Computed values

We ran DFT-r2SCAN on CuFeZrHf (space group F$\bar{4}$3m, #216) and found that its volume is 16.6 Å³/atom. We ran r2SCAN+rVV10 on MgCuTl$_2$Cl$_5$ (space group Cmc2$_1$, #36) and found that its volume is 24.9 Å³/atom.